Computed values

HSE06 hybrid DFT run on wurtzite GaN in P63mc, As on N's site next to a vacancy of Ga, charge -2, spin 1/2, about Cs symmetry, nucleus: Ga with 4 N at 1.87 to 1.98 Å, 3.09 Å from the atom with the most spin, mean of 3 alike (remark: the isotropic part lacks core polarization) finished: A_iso(⁶⁹Ga) = -18.6 MHz, dipolar hyperfine coupling T(⁶⁹Ga) (A∥ = A_iso + 2T) = 0.40 MHz
HSE06 hybrid DFT run on β-Ga2O3 in C2/m, N on O's site next to interstitial H, charge +1, spin 1/2, on the O site with 3 Ga at a mean 1.87 Å, about C1 symmetry, nucleus: Ga with 5 O at 1.95 to 2.11 Å and 1 N at 1.96 Å, 1.96 Å from the atom with the most spin (remark: this charge is never the stable one; the isotropic part lacks core polarization) finished: A_iso(⁶⁹Ga) = -106 MHz, dipolar hyperfine coupling T(⁶⁹Ga) (A∥ = A_iso + 2T) = 1.94 MHz
DD-PBE0 on HSE06 geometries run on monoclinic indium gallium zinc oxide InGaZnO4 in P2/m, vacancy on the In sublattice paired with an Al substitutional on Zn (V_In–Al_Zn), Ga and Zn ordered in rows, charge -1, spin 1/2, on the In site with 6 O at a mean 2.19 Å, about Cs symmetry, nucleus: Ga with 5 O at 1.87 to 2.17 Å, 3.7 Å from the atom with the most spin, mean of 2 alike (remark: the isotropic part lacks core polarization) finished: A_iso(⁶⁹Ga) = -2.79 MHz, dipolar hyperfine coupling T(⁶⁹Ga) (A∥ = A_iso + 2T) = 0.38 MHz